First-principles data

[r²SCAN+rVV10] bare (110) face of molybdenum, reaction Hf(OiPr)4 → C12H27HfO4* + H* (by C-H scission; Hf(OiPr)4 = tetraisopropoxohafnium), supercell area of 1.54 nm²: q_Bader of the reacting Mo atom at the transition state = 0.22 e, q_Bader of the reacting C atom at the transition state = -0.23 e, q_Bader of the reacting H atom at the transition state = -0.18 e